DFT results

Ca₂ScIn₃O₈ (space group No. 8) | SevenNet-0 (machine-learned potential) | energy of mixing from CaSc2O4 and CaIn2O4 in the Cmcm structure 6.508 meV/atom